CaMnSn (P4/nmm); DFT (PBEsol) (remark: not the ground state); density of states N(E) averaged over approximately E_F ± 0.2 eV: 0.789 states/eV per atom; electron spin polarization in an energy window around E_F: -19.16 %; maximum atom-resolved spin moment: 3.515 μB